Within RPBE on r2SCAN geometries, In diffusing by the vacancy mechanism in orthorhombic MoN in Pnma (on Mo's site, paired with a vacancy of Mo, axes b < c < a) (remark: the same calculation in r2SCAN missed its lab check; the perfect host can distort, which makes this less sure; a structure wasn't relaxed in its final electronic state) is found to have a Q at fixed vacancy concentration of 2.24 eV. Ir diffusing by the vacancy mechanism in orthorhombic ZrSi2 in Cmcm (on Si's site, paired with a vacancy of Si, axes c < a < b) was studied in RPBE on r2SCAN geometries (remark: the same calculation in r2SCAN missed its lab check), where its Q at fixed vacancy concentration equals 1.64 eV. Within RPBE on r2SCAN geometries, Zn diffusing by the vacancy mechanism in cubic AlOs in Pm-3m (on Al's site, paired with a vacancy of Al) (remark: the same calculation in r2SCAN missed its lab check; an upper bound) is found to have a Q at fixed vacancy concentration of 3.38 eV. Pd diffusing by the vacancy mechanism in cubic TaC in Fm-3m (on C's site, paired with a vacancy of C) was studied in optB86b-vdW on r2SCAN geometries (remark: the same calculation in r2SCAN missed its lab check), where its Q at fixed vacancy concentration equals 3.15 eV.